{"compound": "metal-ferroelectric-metal stack of (001)-oriented P4mm PbTiO3 and Pt(001) electrodes at zero bias", "system": "17 cation planes thick, ending in PbO, fcc Pt strained to fit the film, abrupt single-domain model, with La in place of all the outermost cations at its top interface, polarized away from the top interface", "method": "r2SCAN+rVV10", "remark": "not checked against measurements; a band edge is near the Fermi level in r2SCAN+rVV10, so carriers may spill into the film", "OOP polarization at E = 0 for the atomic configuration at the center of the film [μC/cm2]": 83.0, "electric flux density D at mid-thickness of the film [μC/cm2]": 81.4}
{"compound": "a shorted capacitor of wurtzite GaN (0001) between Zr(0001) electrodes", "system": "8 cation planes thick, hcp Zr strained to fit the film, single domain", "method": "r2SCAN+rVV10", "remark": "not checked against measurements; an electrode reconstructed; an interface reacted", "zero-field Pz of the mid-film structure (layered hexagonal reference) [μC/cm2]": 137.0, "electric flux density D at mid-thickness of the film [μC/cm2]": 140.8, "strain normal to the interface at the film's mid-thickness, taking bulk with the same in-plane lattice as zero [%]": 0.1}
{"compound": "polar Pca2_1 Hf0.5Zr0.5O2(001) slab between the Ti faces of two TiN(111) electrodes shorted together", "system": "8 cation planes thick, ordered alloy, rock-salt TiN strained to fit the film, abrupt single-domain model, polarization counted from cubic fluorite, with 1/6 O removed for each outermost cation at its top interface, polarized toward the top interface", "method": "r2SCAN+rVV10", "remark": "not checked against measurements; a band edge is near the Fermi level in r2SCAN+rVV10, so carriers may spill into the film", "zero-field Pz of the mid-film structure (cubic fluorite reference) [μC/cm2]": 48.6, "electric flux density D at mid-thickness of the film [μC/cm2]": 47.1}
{"compound": "ferroelectric Pca2_1 ZrO2(001) film sandwiched between W(110) electrodes under short-circuit conditions", "system": "4-cation-layer film, bcc-W strained to the film lattice, abrupt monodomain model, polarization referenced to the cubic fluorite phase", "method": "r2SCAN+rVV10", "remark": "not checked against measurements; rough, as the film has no bulk-like middle", "zero-field Pz of the mid-film structure (cubic fluorite reference) [μC/cm2]": 58.8, "strain normal to the interface at the film's mid-thickness, taking bulk with the same in-plane lattice as zero [%]": -1.0}